{"compound": "intermetallic ScAgGa(11-20) surface", "space_group": "P63/mmc", "system": "6.7 Å film", "method": "GAM", "theoretical band gap [eV]": 0.00}
{"compound": "rubidium palladium selenide Rb2PdSe2", "space_group": "Immm", "system": "(100)-oriented surface, 3.8 Å film", "method": "HSE", "remark": "doubtful: the run may have ended in a false, metastable or unconverged electronic or spin state", "work function [eV]": 3.61}
{"compound": "SnCuScSe2Te(110) surface", "space_group": "Cmcm", "system": "11.3 Å film", "method": "HSE", "remark": "doubtful: it includes the strain energy of another functional's geometry", "surface energy [J/m2]": 0.29}
{"compound": "silver lanthanum cadmium fluoride AgLaCdF6", "space_group": "P-6", "method": "PET-MAD-S 1.6 (machine-learned potential)", "volume [Å³/atom]": 13.5}
{"compound": "intermetallic SrCa2Zn2", "system": "slab cut parallel to the (100) plane, about 9 Å thick (on the ordered crystal's own axes)", "method": "GGA-PBEsol", "theoretical band gap [eV]": 0.00}
{"compound": "CoCuAl6", "space_group": "Pmmm", "system": "neutral Co vacancy, 32-atom cell", "method": "GGA-PBEsol", "density of states within about 0.4 eV of the Fermi level [states/eV per atom]": 0.428}
{"compound": "rubidium zinc gold telluride RbZnAuTe2", "space_group": "Cmme", "method": "HSE", "hole mass (harmonic mean over directions) [m_e]": 0.553}
{"compound": "MoK2Cl4Br2", "space_group": "C2/m", "method": "r²SCAN", "largest spin moment on one atom [μB]": 1.504}